Calculated properties

WC gives AgCNTe [Pnnm, #58] a directional harmonic mean hole mass ⟨1/m_h*⟩⁻¹ of 0.465 m_0. MACE-MPA-0 (machine-learned potential) gives ScLuLa6O2 [Fm-3m, #225] (-0.5% biaxial strain in the (001) plane) a volume per atom of 27.1 Å³/atom. PET-OMat-S (machine-learned potential) gives MoZnB4 [Immm] (remark: without LO-TO splitting) a maximum zone-center phonon frequency (no LO-TO splitting) of 933 cm-1. DFT-PBEsol gives Al3MgSr [I-4m2, #119] a volume per atom of 23.1 Å³/atom. MACE-MPA-0 (machine-learned potential) gives ordered SrRu2GeAs0.5P0.5 [Amm2, #38] (+1% biaxial strain in the (100) plane) a volume per atom of 19.8 Å³/atom. DFT-PBEsol predicts that Bi7AlGa6 [R3m, #160] has a near-Fermi-level density of states (DOS, window half-width ≈ 0.4 eV) of 0.120 states/eV per atom, a VRH shear modulus G of 19.85 GPa, an isotropic Young's modulus in the Voigt–Reuss–Hill (VRH) scheme of 51.46 GPa, an elastic modulus C11 of 71.97 GPa, an elastic modulus C12 of 29.77 GPa and an elastic modulus C13 of 24.81 GPa. r²SCAN+D3(BJ) predicts that InSb3Se2Te4 [R3m, #160] (remark: without LO-TO splitting) has a maximum zone-center phonon frequency (no LO-TO splitting) of 186 cm-1. DFT-r2SCAN predicts that LaNa2RbI6 [R3, #146] has a lowest optical phonon frequency at Γ (imaginary shown as negative) of 28.51 cm-1, an orientationally averaged electronic relative permittivity ε_r,∞ of 3.203, a direction-averaged n(0) of 1.790 and a birefringence Δn (n_e − n_o) of -0.002. DFT-HSE06 gives LaAgOSe [P4/nmm] (+2% uniaxial strain along [001], other dimensions held) a theoretical smallest valence-to-conduction band gap at the same k-point of 2.116 eV, an elastic strain energy of 2.111 meV per atom and a σ (uniaxial, tension positive) of 1.671 GPa. GW (G₀W₀@r²SCAN) predicts that ordered GeS0.5Se1.5 [Cm, #8] has a theoretical band gap of 2.76 eV. DFT (LDA) predicts that CdK2GeTe4 [I-4, #82] has a formation energy from the elements of -0.53 eV per atom. DFT-HSE06 gives Sn2InPdBa [I4mm, #107] (remark: without LO-TO splitting) a maximum zone-center phonon frequency (no LO-TO splitting) of 170 cm-1.